DFT results

Ba2Sr2Y2Cu6O13 [Fmm2]
functional: r2SCAN shifted to the HSE06 gap
a-axis refractive index at 589 nm: 2.63
real part of the refractive index for E ∥ b at 589 nm: 3.48
index of refraction along c at a wavelength of 589 nm: 2.33

Ba3SrAu2 [C2/m]
functional: r2SCAN+rVV10
average volume per atom: 46.1 Å³ per atom

SrIn3Ga [I4mm]
functional: r2SCAN meta-GGA
Sr 4d contribution to N(EF) in states per eV per Sr atom: 0.14
In 5s contribution to N(EF) in states per eV per In atom: 0.046
In 5p contribution to N(EF) in states per eV per In atom: 0.15
Ga 4s contribution to N(EF) in states per eV per Ga atom: 0.029
Ga 4p contribution to N(EF) in states per eV per Ga atom: 0.17

ZrTiCoIr [F-43m]
functional: r2SCAN meta-GGA
elastic stiffness constant C11: 266 GPa
elastic stiffness constant C12: 139 GPa
elastic stiffness constant C44: 69.0 GPa

La₆Ir₂AuTe₃ [C2/m]
functional: r2SCAN+rVV10
average volume per atom: 30.8 Å³ per atom

Pd5AlSe [P4/mmm]
functional: r2SCAN meta-GGA
elastic stiffness constant C11: 188 GPa
elastic stiffness constant C12: 129 GPa
elastic stiffness constant C13: 130 GPa
elastic stiffness constant C33: 185 GPa
elastic stiffness constant C44: 62.2 GPa
elastic stiffness constant C66: 56.0 GPa

Y2PtGa3 [Fmmm]
functional: r2SCAN meta-GGA
interband contribution to ε2 at 3 eV: 10
interband contribution to ε2 at 5 eV: 9.6

Fe₄AlGe [C2/m]
functional: r2SCAN meta-GGA
heat of formation: -0.11 eV per atom